{"formula": "Ga₂LaZn₅", "sg": "Immm, orthorhombic", "xc": "HSE06", "calculated electronic band gap [eV]": 0.00}
{"formula": "tungsten mononitride", "sg": "Cmcm, orthorhombic", "xc": "PBEsol", "calculated electronic band gap [eV]": 0.00}
{"formula": "LaPt₂Y", "sg": "Amm2, orthorhombic", "case": "(010) surface plane, 5.7 Å thick film", "xc": "HSE06", "calculated electronic band gap [eV]": 0.00}
{"formula": "Au₅Cu", "sg": "Cmmm, orthorhombic", "case": "(010) surface plane, 12.2 Å thick film", "xc": "HSE06", "calculated electronic band gap [eV]": 0.00}
{"formula": "Ca₂GaPd₆", "sg": "C2/m, monoclinic", "case": "(001) surface plane, 5.9 Å thick film", "xc": "HSE06", "calculated electronic band gap [eV]": 0.00}
{"formula": "SSb₂Te₂", "sg": "P2/m, monoclinic", "xc": "vdW-DF3-opt2", "calculated electronic band gap [eV]": 0.00}
{"formula": "Nb5W3", "sg": "P4/mmm", "case": "(110) surface, 6.8 Å film", "xc": "HSE06", "calculated electronic band gap [eV]": 0.00}
{"formula": "LaRhAl2", "sg": "Cmcm", "case": "(110) surface, 11.8 Å film", "xc": "PBEsol", "calculated electronic band gap [eV]": 0.00}
{"formula": "S₆Sn₂Zr", "sg": "P-31m, trigonal", "case": "ultrathin sheet, 3L", "xc": "HISS+SOC", "calculated electronic band gap [eV]": 2.17}
{"formula": "KRuPb2O6", "sg": "P21/c", "case": "(010) surface, 12.5 Å film", "xc": "HSEsol", "calculated electronic band gap [eV]": 0.00}
{"formula": "AgBaSbSe₃", "sg": "P2₁/m, monoclinic", "case": "(010) surface plane, 10.6 Å thick film", "xc": "r²SCAN", "calculated electronic band gap [eV]": 1.00}
{"formula": "BaSr2Pd", "sg": "Cmcm", "case": "(001) surface, 15.5 Å film", "xc": "r²SCAN+SOC", "calculated electronic band gap [eV]": 0.00}